First-principles data

Q: What does RPBE//rev-vdW-DF2 give for SiH3SiH2 adsorbed on the Rh(211) surface precovered with 5.6 × 10^14 Cl atoms/cm² (1.07 nm² cell) (remark: the same calculation in rev-vdW-DF2 missed its lab check on clean surfaces; a bond is so stretched that an adsorbate may be little more than its pieces; an adsorbed state may be short-lived)?
A: The formation energy referenced to gas-phase SiH4 and H2 is -0.42 eV and the shift in adsorption energy vs. the clean surface (positive if weaker) is 1.47 eV.

Task: estimate the HISS result for gallium interstitial near the heterointerface of an amorphous HfO2 film on amorphous InGaZn4O7 (0.1 Å into the amorphous HfO2 from interface 2, bonded to 5 O at charge +3, bonded to 5 O at charge +1, Fermi level at the VBM of amorphous InGaZn4O7, against α-Ga) (remark: one site in one model; a hybrid's energy for a metal is a doubtful reference; not checked against measurements).
Answer: formation energy, charge state +3 -10.66 eV, formation energy, charge state +2 -5.97 eV and formation energy, charge state +1 -3.27 eV

Q: What does r²SCAN give for V_Si near the SiO2/4H-SiC(11-20) interface (5.3 Å into the 4H-SiC from interface 1, at a site bonded to 4 C, Fermi level at the VBM of 4H-SiC, against Si) (remark: one site in one model; the defect moves or rebonds away from this site; not checked against measurements)?
A: The formation energy, charge state +2 is 4.83 eV, the formation energy, charge state +1 is 5.74 eV and the formation energy, charge state 0 is 7.37 eV.

Task: estimate the optB88-vdW//rev-vdW-DF2 result for BH2 adsorbed on the Mo(321) surface precovered with 7.2 × 10^14 Cl atoms/cm² (1.11 nm² cell) (remark: the same calculation in rev-vdW-DF2 missed its lab check on clean surfaces; the layer rearranges into a higher form than its reference, and a lower one may exist).
Answer: formation energy referenced to gas-phase BH3 and H2 -1.98 eV and shift in adsorption energy vs. the clean surface (positive if weaker) 0.56 eV

Q: What does r²SCAN give for interstitial O in amorphous In-Ga-Zn-O with an In:Ga:Zn atomic ratio of 1:4:1 (at a site where it rests at charge 0 as a peroxide ion, with O bonded to Ga at 1.92 Å, Ga at 1.95 Å, and O bonded to Ga at 2.03 Å, Zn at 2.06 Å, Fermi level at the conduction band minimum, against ½O2) (remark: a learned potential made the glass; not checked against measurements, and a related check on crystals missed; a single hole may be bound too weakly; one site in one model; includes a lasting rearrangement of the glass)?
A: The formation energy of the defect in the -1 charge state is -0.13 eV.

Task: estimate the r²SCAN+rVV10//rev-vdW-DF2 result for atomic H adsorbed on Co/Si-terminated CoSi(100) precovered with 3.2 Me-amd per nm² (1.56 nm² cell, Me-amd: N,N'-dimethylacetamidinate) (remark: the same calculation in rev-vdW-DF2 missed its lab check on clean surfaces; the layer rearranges into a lower form than its reference; the slab's lower magnetic state isn't used).
Answer: formation energy w.r.t. H2 gas -0.46 eV

Q: What does r²SCAN give for F on O's site in amorphous InGaZnO4 of low density (5.24 g/cm³) (at an O site originally bonded to Ga at 1.86 Å, Ga at 1.90 Å, Zn at 2.03 Å, Zn at 2.27 Å, Fermi level at the conduction band minimum, against ½F2 and ½O2) (remark: a learned potential made the glass; not checked against measurements; one site in one model; includes a lasting rearrangement of the glass)?
A: The formation energy of the defect in the +1 charge state is -0.43 eV.

Task: estimate the DD-PBE0 result for interstitial F in amorphous In-Ga-Zn-O with an In:Ga:Zn atomic ratio of 2:3:1 (at a site where it rests at charge -1 as a fluoride ion, with F bonded to Ga at 1.99 Å, Ga at 1.99 Å, Fermi level at the conduction band minimum, against ½F2) (remark: a learned potential made the glass; not checked against measurements; one site in one model; may include the glass's own relaxation).
Answer: formation energy of the defect in the -1 charge state -3.61 eV

Task: estimate the rev-vdW-DF2 result for Mo((CH3)3CNH)((CH3)3CN)N adsorbed on Mo/N-terminated β-Mo2N(001) (remark: this method missed its lab check).
Answer: formation energy relative to Mo(s), CH4(g), NH3(g) and H2(g) 2.94 eV

Q: What does HSE give for interstitial H near the orthorhombic Hf0.5Zr0.5O2(100)/amorphous SiO2 interface (6.2 Å into the orthorhombic Hf0.5Zr0.5O2 from interface 2, bonded to 1 O at charge +1, bonded to 1 Hf + 1 Zr at charge -1, Fermi level at the VBM of orthorhombic Hf0.5Zr0.5O2, against H2 molecules) (remark: one site in one model; not checked against measurements)?
A: The formation energy, charge state -1 is 5.02 eV.

Task: estimate the HSE result for interstitial nitrogen near the interface of SiO2 on Si3N4 (1.3 Å into the amorphous Si3N4 from interface 1, bonded to 1 N + 1 Si at charge +1, bonded to 1 N + 2 Si at charge -1, Fermi level at the VBM of amorphous Si3N4, against N2 molecules) (remark: one site in one model; not checked against measurements).
Answer: formation energy, charge state +1 1.81 eV, formation energy, charge state 0 2.51 eV and formation energy, charge state -1 5.20 eV

Q: What does DD-PBE0 give for an O vacancy filled by one H in amorphous In-Al-Zn oxide, In:Al:Zn atomic ratio 3:1:2 (mean over sites, Fermi level at the conduction band minimum, against ½O2 and ½H2) (remark: a learned potential made the glass; not checked against measurements; some of its traps are shallow in r2SCAN, and may ionise in a larger cell; at some sites another trap is over 1 eV lower)?
A: The formation energy of the defect in the -1 charge state is 4.07 eV.

Q: What does optB88-vdW//rev-vdW-DF2 give for CH2CC(ads) on NiAl(100) with Al termination (remark: the same calculation in rev-vdW-DF2 missed its lab check)?
A: The formation energy referenced to gas-phase CH4 and H2 is 3.01 eV.

Task: estimate the HISS result for oxygen interstitial near the heterointerface of an amorphous HfO2 film on amorphous In3GaZn2O8 (5.4 Å into the amorphous In3GaZn2O8 from interface 2, bonded to 2 O at charge +2, bonded to 2 In + 1 Zn at charge -2, Fermi level at the VBM of amorphous In3GaZn2O8, against O2 molecules) (remark: one site in one model; not checked against measurements).
Answer: formation energy, charge state 0 1.07 eV

Q: What does rev-vdW-DF2 give for CH2C(CH2)N adsorbed on Ni/Si-terminated NiSi(111) precovered with 2.6 Ni per nm² (1.16 nm² cell) (remark: this method missed its lab check on clean surfaces)?
A: The formation energy relative to CH4(g), NH3(g) and H2(g) is 2.81 eV.

Task: estimate the optB88-vdW//rev-vdW-DF2 result for adsorbed CH3O on Ir(211) with preadsorbed CH2CHCH2 at 1.8 per nm² (1.09 nm² cell) (remark: the same calculation in rev-vdW-DF2 missed its lab check on clean surfaces).
Answer: formation energy relative to CH4(g), H2O(g) and H2(g) 0.31 eV and shift in adsorption energy vs. the clean surface (positive if weaker) 0.13 eV